Crystal & Space group & Case & Method & Electron affinity χ [eV] \\
\hline
(100) AgCuIn$_{2}$Se$_{4}$ surface & I$\bar{4}$2m & 14.8 Å thick layer & HSE06 & 5.36 \\
Fr2Tl3I5 & C2/m & (010) surface, 5.1 Å film & r²SCAN & 1.71 \\
(010) Ag$_{2}$HgSnS$_{3}$Te surface & Cm & 16.3 Å thick layer & BEEF-vdW & 5.37 \\
Cs$_{2}$RbScF$_{6}$ & - & (110)-oriented slab, approximately 13 Å thick, indexed in the ordered unit cell, with H on the outermost F sites & HISS+SOC & 1.20 \\